| Compound | System | Functional | Remark | Result |
|---|---|---|---|---|
| adsorbate-free Si(100)-p(2×2), buckled dimers | etch step (*Si)2(*SiI)SiI → the surface without it + SiI2(g) (SiI2 leaving, with its neighbour's I; once the site has reacted with 1 I2), lateral cell area of 1.18 nm² | rev-vdW-DF2//r2SCAN+rVV10 | r2SCAN+rVV10 missed its lab check on barriers; for the first to leave a perfect terrace; it's only for a move to another site; the saddle may be that of another motion | kinetic barrier 2.72 eV; reverse barrier from an intermediate 0.48 eV; maximum energy climb along the path through desorption, from any state to a later one 5.03 eV |
| SiOCH, modeled as methylated amorphous SiO2 with 2.8 Si-CH3 and 1.4 OH per nm² | reaction O-H* + HfCp2Cl2 → O-Hf(C5H5)2Cl* + HCl (HfCp2Cl2 = dichlorobis(cyclopentadienyl)hafnium), lateral cell area: 1.45 nm² | r2SCAN+rVV10 | this method missed its lab check on barriers; one patch of a glass that a learned potential made; the slab may have a lower form | surface reaction barrier starting from the adsorbed state 0.64 eV; ΔETS (vs. separated reactants) -0.25 eV |
| a-Al2O3 with an OH site density of 7.2 sites/nm² | reaction C4H7O2* + H* → nPrCOOH at a full inhibitor layer of butanoic acid (bound by nPrCOOH + OH* → C4H7O2* + H2O; 4.5 per nm²), lateral cell area: 1.11 nm² | ωB97M-V//r2SCAN+rVV10 | r2SCAN+rVV10 missed its lab check on layers' densities and losses; one patch of a glass that a learned potential made; the slab has a lower form | energy barrier to reaction 1.30 eV; reaction energy with products adsorbed 1.06 eV |
| Si0.5Ge0.5(001)-(2×1) at the Si in-plane lattice parameter (ε = −2.0%), otherwise clean | reaction H* + H* → H2(g) (recombinative desorption) at neighbouring atoms of two dimers in one row (Si-H and Si-H), 2.36 nm² slab cell | RPBE//r2SCAN+rVV10 | r2SCAN+rVV10 missed its lab check on barriers; a higher saddle may lie on the way; one random arrangement of the alloy | ΔE‡ 2.16 eV; backward barrier from the adsorbed products 0.71 eV |
| a-Si3N4 surface bearing 4.3 NH2 groups and 4.3 NH groups per nm² | reaction N-H* + MoO2(acac)2 → N-MoO2(acac)* + Hacac (MoO2(acac)2 = bis(acetylacetonato)dioxomolybdenum), lateral cell area: 2.33 nm² | rev-vdW-DF2//r2SCAN+rVV10 | r2SCAN+rVV10 missed its lab check on barriers; a lower path may exist; its edge-sharing tetrahedra may be unusually reactive; one patch of a glass that a learned potential made; the slab has a lower form | surface reaction barrier starting from the adsorbed state 0.68 eV; ΔETS (vs. separated reactants) -0.33 eV |